First-principles data

At the HSE06-D3(BJ)//r2SCAN+rVV10 level, the etch step (*O)SiF3 + H2O(g) → *OH + SiF3(OH)(g) (H2O breaking the last Si-O back bond; once the site has reacted with 2 HF) on amorphous SiO2 with 4.1 OH per nm² (at a site where one Si atom starts bonded to F at 1.56, F at 1.57, F at 1.57, O at 1.60 Å, 1.45 nm² cell) (remark: r2SCAN+rVV10 missed its lab check on barriers; one patch of a glass that a learned potential made; one site of one small amorphous model; the surface is metastable, as it has a lower form) shows an activation energy from the adsorbed state of 1.16 eV, a transition-state energy vs. reactants at infinite separation of 0.66 eV and a reverse activation energy from the adsorbed products of 1.00 eV. According to rev-vdW-DF2//r2SCAN+rVV10, the etch step (*Si)2(*SiH)Si(NH2) + HF(g) + H2O(g) → (*Si)2(*SiH)SiF + H2O(g) + NH3(g) (HF replacing NH2, with H2O as the proton's relay) on silicon (100)-(2×1) surface whose dimers each carry one NH₂ and one H, with NH₂ always on the same side of the row (lateral cell size: 1.18 nm²) (remark: r2SCAN+rVV10 missed its lab check on barriers) has an activation energy from the adsorbed state of 0.48 eV, a relative TS energy (separated reactants = 0) of -0.88 eV, a reverse activation energy relative to the adsorbed products of 0.61 eV and an overall energy barrier (largest increase from any state to a subsequent one, including desorption) of 0.71 eV. At the optB88-vdW//r2SCAN+rVV10 level, the reaction MoCl5 → MoCl4* + Cl* at a full inhibitor layer of butylphosphonic acid (bound by BuPO3H2 → PC4H10O3* + ½ H2; 5.9 per nm²), less one molecule per cell, on bare Mo(110) surface (1.54 nm² periodic slab model) (remark: not checked against measurements; an unconfirmed saddle; the adsorbed precursor is ionized, so this holds only at about one per cell; the inhibitors move aside, over an unknown barrier; the reference layer relaxed to a lower form) shows an activation barrier from the adsorbed state of 1.38 eV. At the rev-vdW-DF2//r2SCAN+rVV10 level, the reaction Cl* + H* → HCl(g) (recombinative desorption) at the two atoms of one dimer (Si-Cl and Si-H) on hydrogen-covered Si₀.₅Ge₀.₅ (001) surface with 2×1 periodicity, apart from the reaction site, with in-plane lattice constrained to silicon (ε = −2.0%) (2.36 nm² simulation cell) (remark: r2SCAN+rVV10 missed its lab check on barriers; no saddle was found; one random arrangement of the alloy) shows an activation energy barrier (Ea) of 2.71 eV.